First-principles data

Task: estimate the r2SCAN with a full core hole result for the mean spectrum of 8 random O atoms in Ga-Zn-O in the amorphous phase (Ga:Zn at. ratio 1:1) (defect-free, quenched sample 1, 1 eV broadening, energy scale calibrated to ZnO's measured peak) (remark: such values missed their lab check; a learned potential made the glass).
Answer: onset of the O K-edge absorption (where the cross-section reaches 0.25 Mb) 532.25 eV, centroid of the O K-edge absorption (over 528 to 548 eV) 538.72 eV and peak energy of the O K-edge absorption (the only peak) 534.3 eV

Task: estimate the r2SCAN with half a core hole result for an O atom (neighbours Ga at 1.91 Å (which has 4 O), Ga at 1.97 Å (5 O), In at 2.11 Å (5 O)) in In-Ga-O in the amorphous phase (In:Ga at. ratio 1:1) (defect-free, quenched sample 7, 1 eV broadening, energy scale calibrated to ZnO's measured peak) (remark: such values missed their lab check; a learned potential made the glass).
Answer: onset of the O K-edge absorption (where the cross-section reaches 0.25 Mb) 531.90 eV, centroid of the O K-edge absorption (over 528 to 548 eV) 538.98 eV, peak energy of the O K-edge absorption (1st of 4 peaks) 533.8 eV, peak energy of the O K-edge absorption (2nd of 4 peaks) 538.7 eV, peak energy of the O K-edge absorption (3rd of 4 peaks) 541.0 eV and peak energy of the O K-edge absorption (4th of 4 peaks) 545.8 eV

Task: estimate the r2SCAN with a full core hole result for an O atom (neighbours Ga at 1.87 Å (which has 5 O), In at 2.03 Å (5 O), In at 2.03 Å (6 O)) in amorphous In-Ga-Zn-O (In:Ga:Zn = 3:1:1) (defect-free, quenched sample 7, 1 eV broadening, energy scale calibrated to ZnO's measured peak) (remark: such values missed their lab check; a learned potential made the glass).
Answer: onset of the O K-edge absorption (where the cross-section reaches 0.25 Mb) 531.68 eV, centroid of the O K-edge absorption (over 528 to 548 eV) 538.90 eV, peak energy of the O K-edge absorption (1st of 5 peaks) 533.3 eV, peak energy of the O K-edge absorption (2nd of 5 peaks) 537.2 eV, peak energy of the O K-edge absorption (3rd of 5 peaks) 540.2 eV and peak energy of the O K-edge absorption (4th of 5 peaks) 543.2 eV

Task: estimate the r2SCAN with half a core hole result for an O atom (neighbours Ga at 1.86 Å (which has 4 O), Zn at 1.98 Å (4 O), Zn at 2.00 Å (5 O)) in Ga-Zn-O in the amorphous phase (Ga:Zn at. ratio 2:1) (defect-free, quenched sample 3, 1 eV broadening, energy scale calibrated to ZnO's measured peak) (remark: such values missed their lab check; a learned potential made the glass).
Answer: onset of the O K-edge absorption (where the cross-section reaches 0.25 Mb) 531.74 eV, centroid of the O K-edge absorption (over 528 to 548 eV) 538.95 eV, peak energy of the O K-edge absorption (1st of 3 peaks) 536.8 eV, peak energy of the O K-edge absorption (2nd of 3 peaks) 538.4 eV and peak energy of the O K-edge absorption (3rd of 3 peaks) 543.4 eV